{"compound": "FrYSe₂", "space_group": "R-3m", "system": "-0.8% [11-20] uniaxial strain", "method": "r2SCAN+SOC", "elastic strain energy [meV/atom]": 0.379, "tension-positive uniaxial stress [GPa]": -0.459}
{"compound": "Rb₂Sb₂STe₂Se", "space_group": "P1", "method": "r2SCAN+SOC", "average volume per atom [Å³ per atom]": 40}
{"compound": "CdGePAs", "space_group": "I2₁2₁2₁", "method": "hybrid DFT (HSE06)", "calculated E_gap [eV]": 1.1}
{"compound": "MoGe", "space_group": "P4/nmm", "method": "DFT (PBEsol)", "electrical resistivity at 300 K [μΩ·cm]": 18}
{"compound": "Ta₈MnMo", "space_group": "P-1", "method": "MACE-MPA-0 (machine-learned potential)", "average volume per atom [Å³ per atom]": 17}
{"compound": "Al₂SeSI₂", "space_group": "P-1", "method": "r2SCAN+D3(BJ)", "remark": "without LO-TO splitting", "maximum zone-center phonon frequency (no LO-TO splitting) [1/cm]": 456}
{"compound": "ScNb₃Zr₂", "space_group": "P-62m", "method": "SevenNet-l3i5 (machine-learned potential)", "elastic stiffness constant C44 [GPa]": 21.31, "Poisson's ratio νH in the Hill approximation": 0.424, "longitudinal wave velocity of the polycrystalline aggregate [km s⁻¹]": 4.792, "vt (polycrystal) [km s⁻¹]": 1.738, "θD from elastic constants [K]": 213.2}
{"compound": "Ag₂ZnPbSe₄", "space_group": "I-4", "method": "DFT (r2SCAN)", "lowest zone-centre optic mode frequency (negative when imaginary) [1/cm]": 24.09, "κl,avg (300 K) [W m-1 K-1]": 0.913, "lattice thermal conductivity κ⊥ (normal to c) at room temperature [W m-1 K-1]": 0.945, "κL,c(300 K) [W m-1 K-1]": 0.850, "mean phonon thermal conductivity κph at room temperature, excluding phonon-isotope scattering [W m-1 K-1]": 0.915}